First-principles data

formula & symmetry & method & remark & result & experimental value \\
\hline
Mn-Ru-Rh-Zn compound MnRuRhZn & No. 216 & r2SCAN meta-GGA & - & volume per atom 13.3 Å^3/atom & - \\
NdPt3 & Pm-3m & r2SCAN meta-GGA & metallic, and in good metals electrons carry most of the heat & bulk/shear modulus ratio 2.68; speed of longitudinal sound waves 3.91 km s⁻¹; shear wave velocity 1.95 km s⁻¹; average speed of sound 2.19 km s⁻¹; T$_{D}$ 248 K; minimum phonon thermal conductivity 0.63 W/m-K & - \\
Sb$_{2}$OF$_{8}$ & No. 12 & r2SCAN+rVV10 & - & effective mass of electrons 0.72 m_0 & - \\
AgRe$_{2}$O$_{2}$F$_{6}$ & No. 12 & r2SCAN meta-GGA & - & ΔE$_{f}$ -1.96 eV per atom & - \\
In$_{2}$VF$_{6}$ (indium vanadium fluoride) & No. 14 & r2SCAN+U & - & effective mass of electrons 1.80 m_0 & - \\
Y$_{6}$GeAs$_{2}$Se$_{3}$ & No. 12 & r2SCAN meta-GGA & - & second-order elastic constant C$_{44}$ 77.7 GPa; second-order elastic constant C$_{55}$ 45.2 GPa; second-order elastic constant C$_{66}$ 41.9 GPa; second-order elastic constant C$_{15}$ 17.3 GPa; second-order elastic constant C$_{25}$ -8.3 GPa; second-order elastic constant C$_{35}$ -5.6 GPa & - \\
TaS2 & C2/m & r2SCAN+rVV10 & - & total DOS at the Fermi energy calculated with SOC 0.39 per eV per atom; cohesive energy with SOC 5.85 eV per atom & TaS2 (phase not stated): cohesive energy 5.87 eV per atom \\
VHSeS & R3m & r2SCAN+rVV10 & - & E$_{hull}$ 88 meV per atom; cohesive energy per atom 3.93 eV per atom; volumetric mass density 4.78 g/cc & - \\
Y$_{3}$MnIn$_{3}$Ge$_{2}$ (yttrium manganese indium germanide) & No. 189 & r2SCAN meta-GGA & metallic, and in good metals electrons carry most of the heat & bulk/shear modulus ratio 1.60; speed of longitudinal sound waves 4.56 km s⁻¹; shear wave velocity 2.66 km s⁻¹; average speed of sound 2.95 km s⁻¹; T$_{D}$ 312 K; minimum phonon thermal conductivity 0.69 W/m-K & - \\
Sc-Fe-Ga compound Sc$_{2}$Fe$_{3}$Ga$_{4}$ & No. 69 & r2SCAN meta-GGA & - & log-log slope of magnetic moment versus volume 0.87; bulk modulus B 105 GPa & - \\
Tb$_{2}$TeSe$_{2}$ & No. 71 & r2SCAN+rVV10 & - & energy spacing of the two uppermost valence bands 0.11 eV & - \\
Zr-Pd-Ga compound ZrPdGa & No. 194 & r2SCAN meta-GGA & - & σ$_{abs}$/V for a small spherical nanoparticle in water at λ = 400–700 nm 14 μm²/μm³; σ$_{abs}$/V for a small spherical nanoparticle in water at λ = 700–1350 nm 4.9 μm²/μm³ & - \\
RhPdSn6 & C2/m & r2SCAN meta-GGA & - & maximum ρλ over the transport axes 23.8 ×10⁻¹⁶ Ω m² & - \\
Rh2Te & Pnma & r2SCAN meta-GGA & - & unscreened free-carrier plasma energy ħω_p 1.99 eV; smallest principal value of unscreened ħω_p 1.63 eV; first (lowest) plasmon energy 21.24 eV; solar energy absorption of an opaque layer 46 %; T$_{vis}$ of a 10 nm film 20 %; width of the photon-energy range with hyperbolic dispersion 0.00 eV & - \\
V2IrN & R3m & r2SCAN meta-GGA & - & interband ε$_{2}$ averaged over 800–2500 nm 54 & - \\
RbPd$_{2}$H (rubidium palladium hydride) & No. 227 & r2SCAN with spin–orbit coupling & - & electronic band gap at the r2SCAN+SOC level 0.55 eV & - \\
Pt-Ga compound Pt$_{2}$Ga$_{3}$ & No. 164 & r2SCAN meta-GGA & - & ΔE$_{f}$ -0.64 eV per atom & - \\
Yb2Ti(BO3)2 & C2/m & HSE06 hybrid DFT & - & theoretical VBM–CBM gap 1.85 eV & - \\
Y-Sc-In compound Y$_{2}$ScIn & No. 44 & r2SCAN meta-GGA & - & interband ε$_{2}$ at 3 eV 11; interband ε$_{2}$ at 5 eV 6.1 & - \\
YIn$_{4}$Br$_{7}$ (yttrium indium bromide) & No. 12 & r2SCAN+rVV10 & - & valence-band density-of-states effective mass 2.0 m_0; valence band effective density of states N$_{v}$ at 300 K 7e+19 cm^-3; energy spacing of the two uppermost valence bands 0.61 eV & - \\
Pb$_{3}$FeF$_{9}$·H$_{2}$O & No. 2 & r2SCAN+U & - & main component V$_{zz}$ of the EFG tensor at Fe 1.37 ×10²¹ V/m²; EFG asymmetry parameter η at the Fe site 0.53; main component V$_{zz}$ of the EFG tensor at O -12.9 ×10²¹ V/m²; EFG asymmetry parameter η at the O site 0.85; O NQCC (absolute value) 8.00 MHz; highest ν$_{NQR}$(O) 2.17 MHz & - \\
Y-Pd-Zn compound Y$_{6}$Pd$_{5}$Zn & No. 65 & r2SCAN meta-GGA & - & ΔE$_{f}$ -0.80 eV per atom & - \\
NaAg2PuCl6 & R-3 & r2SCAN+U & - & centre of gravity of the occupied Cl 3p states with respect to the top of the valence band -2.99 eV & - \\
Ba$_{5}$V$_{3}$O$_{12}$Cl apatite & - & r2SCAN meta-GGA & - & in-plane electron effective mass m*$_{ab}$ 44 m_0; electron effective mass m$_{e}$* along the c direction 6.4 m_0 & - \\